| compound | system | theory | theoretical E_g [eV] | lab value |
|---|---|---|---|---|
| cubic bismuth tin oxide | +1% [110] uniaxial strain | M08-SO | 6.22 | unstrained Bi2Sn2O7 (phase not stated): optical gap = 2.79 eV (powder, direct-transition Tauc plot, UV-vis diffuse reflectance) |